{"compound": "Hf4GaSnN2 (hafnium gallium tin nitride)", "space_group": "P-6m2, #187", "method": "MACE-MPA-0 (machine-learned potential)", "elastic stiffness constant C44 [GPa]": 84.59, "polycrystalline Poisson's ratio ν (Hill average)": 0.290, "polycrystalline P-wave velocity [km s⁻¹]": 4.429, "vt (polycrystal) [km s⁻¹]": 2.408, "Debye temperature from elastic constants [K]": 316.5}
{"compound": "K2AlInTe4", "space_group": "I-42m", "method": "SevenNet-0 (machine-learned potential)", "elastic stiffness constant C44 [GPa]": 4.81, "polycrystalline Poisson's ratio ν (Hill average)": 0.293, "polycrystalline P-wave velocity [km s⁻¹]": 2.281, "vt (polycrystal) [km s⁻¹]": 1.234, "Debye temperature from elastic constants [K]": 125.0}
{"compound": "intermetallic LiTaIrGa", "space_group": "F-43m, #216", "method": "DFT (PBEsol)", "elastic stiffness constant C44 [GPa]": 139.2, "polycrystalline Poisson's ratio ν (Hill average)": 0.295, "polycrystalline P-wave velocity [km s⁻¹]": 4.900, "vt (polycrystal) [km s⁻¹]": 2.641, "Debye temperature from elastic constants [K]": 363.2}
{"compound": "Ge3C", "space_group": "R3m, #160", "method": "PET-OMAD-S (machine-learned potential)", "elastic stiffness constant C44 [GPa]": 49.80, "polycrystalline Poisson's ratio ν (Hill average)": 0.273, "estimated Vickers hardness (empirical correlation) [GPa]": 7.694, "polycrystalline P-wave velocity [km s⁻¹]": 5.373, "vt (polycrystal) [km s⁻¹]": 3.004, "Debye temperature from elastic constants [K]": 387.9}
{"compound": "AgIn3P2Te2", "space_group": "P-4m2, #115", "method": "DFT (PBEsol)", "elastic stiffness constant C44 [GPa]": 24.93, "polycrystalline Poisson's ratio ν (Hill average)": 0.337, "polycrystalline P-wave velocity [km s⁻¹]": 3.829, "vt (polycrystal) [km s⁻¹]": 1.897, "Debye temperature from elastic constants [K]": 206.3}
{"compound": "intermetallic Zr2AuZn", "space_group": "P4/mmm, #123", "method": "SevenNet-0 (machine-learned potential)", "elastic stiffness constant C44 [GPa]": 38.46, "polycrystalline Poisson's ratio ν (Hill average)": 0.428}
{"compound": "Y6NbO12", "space_group": "R-3", "method": "MACE-MPA-0 (machine-learned potential)", "elastic stiffness constant C44 [GPa]": 61.10, "polycrystalline Poisson's ratio ν (Hill average)": 0.306, "polycrystalline P-wave velocity [km s⁻¹]": 6.665, "vt (polycrystal) [km s⁻¹]": 3.523, "Debye temperature from elastic constants [K]": 486.5}
{"compound": "CaBeF4 (calcium beryllium fluoride)", "space_group": "I41/a, #88", "method": "SevenNet-0 (machine-learned potential)", "elastic stiffness constant C44 [GPa]": 35.81, "polycrystalline Poisson's ratio ν (Hill average)": 0.300, "polycrystalline P-wave velocity [km s⁻¹]": 6.401, "vt (polycrystal) [km s⁻¹]": 3.418, "Debye temperature from elastic constants [K]": 507.6}